1. aqueous conversion of [BiCl2(OH)(H2O)2] (distorted square pyramidal, singlet) to [BiCl2(OH)(H2O)] (seesaw, singlet), water gained or lost referenced to the liquid: LC-ωPBE-D3(BJ)/SMD//B3LYP-D4 with no outer waters (remark: not checked against measurements) standard free energy change ΔG° at 25 °C -7.9 kJ/mol
2. aqueous conversion of [PbF(OH)(H2O)2] (seesaw, singlet) to [PbF(OH)(H2O)] (trigonal pyramidal, singlet), water gained or lost referenced to the liquid: PBE0-D3(BJ)/SMD//B3LYP-D4 with no outer waters (remark: not checked against measurements) standard free energy change ΔG° at 25 °C -6.9 kJ/mol
3. aqueous conversion of [MoO2(C2H4NO2)(OH)(H2O)] (distorted octahedral, singlet, ligand bound by 1 amine N and 1 carboxyl O) to [MoO2(C2H4NO2)(OH)] (trigonal bipyramidal, singlet, ligand bound by 1 amine N and 1 carboxyl O), balanced by liquid water; ligand, in any protonation state: glycinate: ωB97M-V/SMD//B3LYP-D4 with no outer waters (remark: not checked against measurements) standard free energy change ΔG° at 25 °C 4.9 kJ/mol
4. aqueous conversion of [FeCl(OH)(H2O)4] (octahedral, quintet) to [FeCl(OH)(H2O)3] (trigonal bipyramidal, quintet), water gained or lost referenced to the liquid: r2SCAN-D4/SMD//B3LYP-D4 with no outer waters (remark: not checked against measurements) standard free energy change ΔG° at 25 °C -11.9 kJ/mol
5. aqueous conversion of [ZnCl2(OH)(H2O)]⁻ (tetrahedral, singlet) to [ZnCl2(OH)]⁻ (trigonal planar, singlet), water gained or lost referenced to the liquid: r2SCAN-D4/SMD//B3LYP-D4 with no outer waters (remark: not checked against measurements) standard free energy change ΔG° at 25 °C 16.8 kJ/mol
6. the aqueous conversion of [SnF(OH)(H2O)2] (seesaw, singlet) to [SnF(OH)] (bent, singlet), balanced by liquid water: PBE0-D3(BJ)/SMD//B3LYP-D4 with no outer waters (remark: not checked against measurements) standard free energy change ΔG° at 25 °C 8.5 kJ/mol
7. aqueous conversion of [Co(C2H7NO)(OH)(H2O)3]⁺ (octahedral, quartet, ligand bound by 1 alcohol OH and 1 amine N, protonated at coordinated alcohol O) to [Co(C2H7NO)(OH)(H2O)4]⁺ (octahedral, quartet, ligand bound by 1 amine N, protonated at alcohol O), balanced by liquid water; ligand, in any protonation state: ethanolamine: LC-ωPBE-D3(BJ)/SMD//B3LYP-D4 with no outer waters (remark: not checked against measurements) standard free energy change ΔG° at 25 °C 12.3 kJ/mol
8. aqueous conversion of [Mn(H3SiO4)(H2O)5]⁺ (octahedral, sextet, ligand bound by 1 O, protonated at O ×3) to [Mn(H3SiO4)(H2O)6]⁺ (pentagonal bipyramidal, sextet, ligand bound by 1 O, protonated at O ×3), balanced by liquid water; ligand, in any protonation state: silicate: ωB97M-V/SMD//B3LYP-D4 with no outer waters (remark: not checked against measurements) standard free energy change ΔG° at 25 °C 25.3 kJ/mol
9. aqueous conversion of [Pb(NH2OH)(OH)(H2O)4]⁺ (distorted pentagonal pyramidal, singlet, ligand bound by 1 amine N, protonated at O on N) to [Pb(NH2OH)(OH)(H2O)]⁺ (trigonal pyramidal, singlet, ligand bound by 1 amine N, protonated at O on N), balanced by liquid water; ligand, in any protonation state: hydroxylamine: LC-ωPBE-D3(BJ)/SMD//B3LYP-D4 with no outer waters (remark: not checked against measurements) standard free energy change ΔG° at 25 °C -33.9 kJ/mol
10. the aqueous conversion of [WO2(O2)(OH)]⁻ (roughly trigonal bipyramidal, singlet, ligand bound by 2 O) to [WO(O2)(OH)3]⁻ (pentagonal pyramidal, singlet, ligand bound by 2 O), balanced by liquid water; ligand, in any protonation state: peroxide: ωB97M-V/SMD//B3LYP-D4 with no outer waters (remark: not checked against measurements) standard free energy change ΔG° at 25 °C 28.4 kJ/mol
11. aqueous conversion of [Ni(C6H6O7)(H2O)3] (octahedral, triplet, ligand bound by 1 alcohol OH and 2 carboxyl O, protonated at carboxyl O and coordinated alcohol O) to [Ni(C6H6O7)(H2O)5] (octahedral, triplet, ligand bound by 1 carboxyl O, protonated at alcohol O and carboxyl O), balanced by liquid water; ligand, in any protonation state: citrate: ωB97M-V/SMD//B3LYP-D4 with 12 explicit outer waters and a learned potential's vibrations (remark: not checked against measurements; unsure by about 10 kJ/mol) standard free energy change ΔG° at 25 °C 22.0 kJ/mol
12. aqueous conversion of [Zn(C3H3NS)(H2O)5]²⁺ (octahedral, singlet, ligand bound by 1 ring N) to [Zn(C3H3NS)(H2O)4]²⁺ (trigonal bipyramidal, singlet, ligand bound by 1 ring N), balanced by liquid water; ligand, in any protonation state: thiazole: ωB97M-V/SMD//B3LYP-D4 with no outer waters (remark: not checked against measurements) standard free energy change ΔG° at 25 °C 11.4 kJ/mol
13. aqueous conversion of [NbOCl2(OH)2(H2O)]⁻ (distorted octahedral, singlet) to [NbOCl2(OH)2]⁻ (square pyramidal, singlet), water gained or lost referenced to the liquid: LC-ωPBE-D3(BJ)/SMD//B3LYP-D4 with no outer waters (remark: not checked against measurements) standard free energy change ΔG° at 25 °C 4.3 kJ/mol
14. aqueous conversion of [Ga(C3H2O4)(OH)(H2O)3] (octahedral, singlet, ligand bound by 2 carboxyl O) to [Ga(C3H2O4)(OH)(H2O)2] (trigonal bipyramidal, singlet, ligand bound by 2 carboxyl O), balanced by liquid water; ligand, in any protonation state: malonate: LC-ωPBE-D3(BJ)/SMD//B3LYP-D4 with no outer waters (remark: not checked against measurements) standard free energy change ΔG° at 25 °C -0.9 kJ/mol
15. change from [WO2(OH)2(H2O)2] (distorted octahedron, spin multiplicity 1) to [WO2(OH)2(H2O)] (trigonal bipyramid, spin multiplicity 1) in aqueous medium, water gained or lost referenced to the liquid: ωB97M-V/SMD//B3LYP-D4 with no outer waters (remark: not checked against measurements) standard free energy change ΔG° at 25 °C 1.0 kJ/mol
16. aqueous conversion of [In(C6H8N3O2)(H2O)3]²⁺ (octahedral, singlet, ligand bound by 1 amine N, 1 carboxyl O and 1 ring N, protonated at ring N) to [In(C6H8N3O2)(H2O)4]²⁺ (pentagonal bipyramidal, singlet, ligand bound by 1 amine N, 1 carboxyl O and 1 ring N, protonated at ring N), balanced by liquid water; ligand, in any protonation state: L-histidinate: LC-ωPBE-D3(BJ)/SMD//B3LYP-D4 with no outer waters (remark: not checked against measurements) standard free energy change ΔG° at 25 °C 20.4 kJ/mol